Calculated properties

Crystal & Space group & Method & G$_{VRH}$ [GPa] & Polycrystalline Young's modulus (Hill) [GPa] & Highest zone-center phonon frequency of the computed cell [1/cm] & Enthalpy of mixing ΔH$_{mix}$ from the I4/m end members MnIr$_4$ and ReIr$_4$ [meV atom⁻¹] & Hill-averaged Poisson ratio & v$_L$ (polycrystal) [km/s] \\
\hline
MnReIr$_8$ & No. 83 & MACE-MPA-0 (machine-learned potential) & 205.2 & 512.7 & 203.8 & 11.93 & 0.249 & 5.460 \\